Computed values

optB88-vdW//rev-vdW-DF2 gives dissociation of adsorbed O₂ into 2 adsorbed O atoms on Rh(211) at an O precoverage of 7.5 nm⁻² (slab area 1.07 × 10⁻¹⁴ cm² per cell) (remark: the same calculation in rev-vdW-DF2 missed its lab check on clean surfaces' barriers; an adsorbed state may be short-lived; the layer rearranges into a higher form than its reference, and a lower one may exist; no saddle, as the path falls straight to the products) an energy barrier of the proposed pathway from the adsorbed reactant of 0.05 eV.

r2SCAN+rVV10//rev-vdW-DF2 predicts that the reaction Co(iPr-dad)2* → Co(iPr-dad)* + iPr-dad* on Co/Si-terminated CoSi(100) precovered with 2.6 CH3 per nm² (1.56 nm² cell, iPr-dad: 1,4-diisopropyl-1,4-diazabutadiene) (remark: the same calculation in rev-vdW-DF2 missed its lab check on clean surfaces' barriers; the energy of spin polarization is rev-vdW-DF2's; the program warned about an electronic state; no saddle, and the path may rise further; the slab's lower magnetic state isn't used; may be off by tenths of an eV, from the treatment of spin) has an energy barrier of the proposed pathway from the adsorbed reactant of 2.02 eV.